Calculated properties

the reaction N2H4* → NH2NH* + H* on Ir(211) precovered with 1.6 (MeCp) per nm², 1.82 nm² cell; optB88-vdW//rev-vdW-DF2 (remark: the same calculation in rev-vdW-DF2 missed its lab check on clean surfaces' barriers); activation barrier from the adsorbed reactant 0.60 eV; reverse activation barrier from the separately adsorbed products 1.25 eV
surface reaction CH$_3$CH(CH$_3$)OH_ads → CH$_3$C(CH$_3$)OH_ads + H_ads on Mo(110) with 2.7 × 10¹⁴ cm⁻² of preadsorbed CH$_2$CHCH$_2$, cell cross-section 1.12 nm^2; RPBE//rev-vdW-DF2 (remark: the reactant is unbound in this method, so this means little); activation barrier from the adsorbed reactant 1.50 eV
reaction Ru(CH2CHCHCH2)(PhEt)* → Ru(cyclo[C(CH2CH2)CHCHCHCHCH])(CH2CHCHCH2)* + H* on Ru(10-15) precovered with 5.9 NH per nm², 1.69 nm² cell, PhEt: ethylbenzene; r²SCAN+rVV10//rev-vdW-DF2 (remark: the same calculation in rev-vdW-DF2 missed its lab check on clean surfaces' barriers; the layer rearranges into a higher form than its reference, and a lower one may exist; the barrier may be far too high, as the path may not begin at the reactant's lowest pose; the search may have missed a lower arrangement of the layer); activation barrier from the adsorbed reactant 0.88 eV
the reaction AlH3(N(CH3)3)* → AlH2(N(CH3)3)* + H* on Al-terminated RuAl(100) precovered with 2.5 (EtCp) per nm², 1.61 nm² cell; optB88-vdW//rev-vdW-DF2 (remark: the same calculation in rev-vdW-DF2 missed its lab check on clean surfaces' barriers; the layer rearranges into a higher form than its reference, and a lower one may exist; the search may have missed a lower arrangement of the layer); activation barrier from the adsorbed reactant 1.36 eV
AlH(CH$_3$O)* → Al(CH$_3$O)* + H* on the Al-terminated D0₂₃ ZrAl$_3$(110) surface; rev-vdW-DF2 (remark: this method missed its lab check); activation barrier from the adsorbed reactant 0.61 eV
the reaction cyclo[C(CHCHO)CHCHCHCH]* → cyclo[C(CHCH)CHCHCHCH]* + O* on Rh(100); RPBE//rev-vdW-DF2; activation barrier from the adsorbed reactant 1.38 eV; energy of the transition state relative to the gas-phase reactant -1.26 eV
surface reaction CH$_3$N(CH$_2$)CH$_3$* → CH$_3$N(CH)CH$_3$* + H* over θ-CuAl$_2$(101) (Al/Cu termination); r²SCAN+rVV10//rev-vdW-DF2 (remark: the same calculation in rev-vdW-DF2 missed its lab check); activation barrier from the adsorbed reactant 1.16 eV
Co(CH$_2$CHCH$_2$)(CO)$_3$* → Co(CO)$_3$* + CH$_2$CHCH$_2$* on I-precovered (5.1 nm⁻²) Co/Si-terminated CoSi(100), cell cross-section 1.56 nm^2; RPBE//rev-vdW-DF2 (remark: the reactant is unbound in this method, so this means little); activation barrier from the adsorbed reactant 2.79 eV
the reaction AlH(CH3)2* → AlH(CH3)* + CH3* on Al/Co-terminated CoAl(110) precovered with 6.6 Cl per nm², 0.91 nm² cell; rev-vdW-DF2 (remark: this method missed its lab check on clean surfaces' barriers; the barrier may be too high, as the path starts above the reactants' lowest state; further bonds break past the saddle); activation barrier from the adsorbed reactant 0.43 eV; energy of the transition state relative to the gas-phase reactant -1.55 eV
the reaction AlI3* → AlI2* + I* on Al-terminated Al3Ta(110) precovered with 8.6 Cl per nm², 1.4 nm² cell; r²SCAN+rVV10//rev-vdW-DF2 (remark: the same calculation in rev-vdW-DF2 missed its lab check on clean surfaces' barriers; the surface itself rearranges; the layer rearranges into a lower form than its reference; the layer has a lower arrangement that the search missed; counts from the reactant's rearranged layer; may include a further rebuilding of the surface); activation barrier from the adsorbed reactant 1.41 eV
the reaction MoH(Cp)* → Mo(Cp)* + H* on Si-terminated Mo5Si3(110); r²SCAN+rVV10//rev-vdW-DF2 (remark: the same calculation in rev-vdW-DF2 missed its lab check); activation barrier from the adsorbed reactant 0.06 eV
CH$_3$CH(CH$_3$)NCHCH$_3$* → CH$_3$CH(CH$_3$)NCCH$_3$* + H*, Al/Cu-terminated η2-CuAl(001), axes b < c < a; r²SCAN+rVV10//rev-vdW-DF2 (remark: the same calculation in rev-vdW-DF2 missed its lab check); activation barrier from the adsorbed reactant 0.41 eV; energy of the transition state relative to the gas-phase reactant -1.32 eV
the reaction SiF2N(CH3)2* → N(CH3)2* + SiF2* on Co/Si-terminated CoSi2(110); RPBE//rev-vdW-DF2 (remark: the saddle has no imaginary mode on a rigid slab); activation barrier from the adsorbed reactant 0.69 eV
SiH$_3$CH$_3$* → CH$_3$* + SiH$_3$* on Si-terminated NbSi$_2$(10$\bar{1}$2) with 7.8 CH$_3$O nm⁻² preadsorbed, cell cross-section 1.53 nm^2; rev-vdW-DF2 (remark: this method missed its lab check on clean surfaces' barriers; the surface itself rearranges; an adsorbed state may be short-lived; the layer rearranges into a higher form than its reference, and a lower one may exist; only an estimate, as no saddle converged); activation barrier from the adsorbed reactant 2.28 eV
dissociation of adsorbed SiH$_2$Cl$_2$ into adsorbed SiH$_2$Cl and Cl on the Si-terminated C54-TiSi$_2$(111) surface precovered with 1.7 C$_6$H$_6$/nm², cell cross-section 1.82 nm^2; RPBE//rev-vdW-DF2 (remark: it may split as it lands; the saddle has no imaginary mode on a rigid slab; the reactant is unbound in this method, so this means little); activation barrier from the adsorbed reactant 0.22 eV
the reaction Pt(CH3)2(CO)2* → Pt(CH2)(CH3)(CO)2* + H* on Si-terminated PtSi(011) (axes b < a < c) precovered with 5.7 Cl per nm², 1.58 nm² cell; optB88-vdW//rev-vdW-DF2 (remark: the same calculation in rev-vdW-DF2 missed its lab check on clean surfaces' barriers; the surface itself rearranges); activation barrier from the adsorbed reactant 1.66 eV; energy of the transition state relative to the gas-phase reactant 1.12 eV
reaction SiH3CH3* → CH3* + SiH3* on Si-terminated tetragonal WSi2(112) precovered with 4.8 CH3 per nm², cell cross-section 1.24 nm^2; RPBE//rev-vdW-DF2 (remark: the surface itself rearranges; the layer rearranges into a higher form than its reference, and a lower one may exist; DFT didn't follow the whole path; further bonds break past the saddle; the reactant is unbound in this method, so this means little); activation barrier from the adsorbed reactant 2.79 eV
the reaction CH3CH2CH2* → CH3CHCH2* + H* on Al-terminated NiAl(100); RPBE//rev-vdW-DF2 (remark: the barrier may be too low, as DFT didn't follow the whole path); activation barrier from the adsorbed reactant 1.05 eV
the reaction AlCl3* → AlCl2* + Cl* on Al/Sc-terminated Al3Sc(111) precovered with 2.5 (MeCp) per nm², 2.03 nm² cell; rev-vdW-DF2 (remark: this method missed its lab check on clean surfaces' barriers; the surface itself rearranges; the layer rearranges into a higher form than its reference, and a lower one may exist; an adsorbed state may be short-lived; it may split as it lands; the saddle has no imaginary mode on a rigid slab; may include a further rebuilding of the surface); activation barrier from the adsorbed reactant 0.01 eV
the reaction SiH3CH3* → SiH2CH3* + H* on Si-terminated Mo3Si(110) precovered with 17.7 F per nm², 1.35 nm² cell; r²SCAN+rVV10//rev-vdW-DF2 (remark: the same calculation in rev-vdW-DF2 missed its lab check on clean surfaces' barriers; the surface itself rearranges; the layer rearranges into a higher form than its reference, and a lower one may exist); activation barrier from the adsorbed reactant 2.98 eV; energy of the transition state relative to the gas-phase reactant 2.73 eV
reaction Al(dmap)I2* → AlI$_2$* + dmap* on Al-terminated Ni$_2$Al$_3$(10$\bar{1}$1), dmap: 1-dimethylamino-2-propoxide; rev-vdW-DF2 (remark: this method missed its lab check; the barrier may be far too high, as the path may not begin at the reactant's lowest pose; DFT didn't follow the whole path; further bonds break past the saddle); activation barrier from the adsorbed reactant 0.75 eV; energy of the transition state relative to the gas-phase reactant -1.34 eV
Si$_2$H$_6$* → SiH$_3$SiH$_2$* + H* step on Si-terminated NiSi$_2$(111) at a CH$_2$CHCH$_2$ precoverage of 5.2 nm⁻², cell cross-section 1.15 nm^2; rev-vdW-DF2 (remark: this method missed its lab check on clean surfaces' barriers; the surface itself rearranges; the layer rearranges into a lower form than its reference; the layer has a lower arrangement that the search missed; counts from the reactant's rearranged layer; the search may have missed a lower arrangement of the layer); activation barrier from the adsorbed reactant 1.63 eV
reaction Al(C2H5)* → Al* + C2H5* on Al-terminated Al3Ti(110) precovered with 10.7 C per nm², cell cross-section 1.4 nm^2; optB88-vdW//rev-vdW-DF2 (remark: the same calculation in rev-vdW-DF2 missed its lab check on clean surfaces' barriers; the surface itself rearranges; the layer has a lower arrangement that the search missed; may include a further rebuilding of the surface); activation barrier from the adsorbed reactant 0.82 eV
reaction Hf(NH2)(Cp)* → HfCp(NH)* + H* on Hf/N-terminated HfN(100); optB88-vdW//rev-vdW-DF2 (remark: the same calculation in rev-vdW-DF2 missed its lab check; the barrier may be too low, as DFT didn't follow the whole path); activation barrier from the adsorbed reactant 0.75 eV
MoOCl$_4$* → MoOCl$_3$* + Cl* on I-precovered, Si-terminated tetragonal MoSi$_2$(112) (5.6 I/nm²), cell cross-section 1.24 nm^2; RPBE//rev-vdW-DF2 (remark: the surface itself rearranges; the layer rearranges into a higher form than its reference, and a lower one may exist; the search may have missed a lower arrangement of the layer; the reactant is unbound in this method, so this means little); activation barrier from the adsorbed reactant 0.09 eV
dissociation of adsorbed SiHN(CH$_3$)$_2$ into adsorbed N(CH$_3$)$_2$ and SiH on Ni/Si-terminated NiSi(010) (lattice parameters b < a < c); optB88-vdW//rev-vdW-DF2 (remark: the same calculation in rev-vdW-DF2 missed its lab check); activation barrier from the adsorbed reactant 0.31 eV